AsBrCa2 (P3m1); PBEsol; static dielectric constant ε0: 9.6
AlMnNiPd(1 1 0) surface (P4mm), 8.3-Å-thick slab; PBEsol; N(E) within ~0.2 eV of EF: 0.472 states/eV per atom; spin polarization ratio near the Fermi energy: -10.16 %; largest single-site spin moment (m_max): 3.949 μB